Simulation summary

Calculations on monoclinic Zr₃Pd₄As₄ (Pm) with DFT (r2SCAN) yield a formation energy of -0.93 eV/atom.
Calculations on orthorhombic SnMoN (Pmc2₁) with r2SCAN+rVV10 yield a formation energy of -0.31 eV/atom.
With DFT (r2SCAN), we obtain for monoclinic Zr₂Zn₂Sn (C2/m) a formation energy of -0.43 eV/atom.
With DFT (r2SCAN), we obtain for Mn3NiSi4 (P21) a formation energy of -0.35 eV/atom.
Calculations on SrGa2GeN4 (Ama2) with DFT (r2SCAN) yield a formation energy of -0.57 eV/atom.
With DFT (r2SCAN), we obtain for InGe2 (I41/amd) a formation energy of 0.12 eV/atom.
Calculations on monoclinic Cs₂Cm₂O₅ (P2/m) with DFT (r2SCAN) yield a formation energy of -2.44 eV/atom.
With DFT (r2SCAN), we obtain for cubic Nb₄Mn₈Sn₃Ge (Pm3̄m) a formation energy of -0.12 eV/atom.
With DFT (r2SCAN), we obtain for monoclinic In₂Ge₃N₄ (C2/m) (no spin) a formation energy of -0.07 eV/atom.
With DFT (r2SCAN), we obtain for ZrTi2Mo18Se24 (P-1) a formation energy of -0.75 eV/atom.
With DFT (r2SCAN), we obtain for Ba2AlOsO6 (Fm-3m) a formation energy of -2.55 eV/atom.
With r2SCAN+rVV10, we obtain for Mg10MnBi6Te2 (Pm) a formation energy of -0.41 eV/atom.
With DFT (r2SCAN), we obtain for Fe6Al2C (Fm-3m) a formation energy of -0.03 eV/atom.
Calculations on trigonal MgSn₅N₄ (P3m1) with r2SCAN+rVV10 yield a formation energy of -0.17 eV/atom.
Calculations on monoclinic Nb₆C (C2/m) with DFT (r2SCAN) yield a formation energy of -0.14 eV/atom.
Calculations on trigonal ZrW (P321) with DFT (r2SCAN) yield a formation energy of -0.08 eV/atom.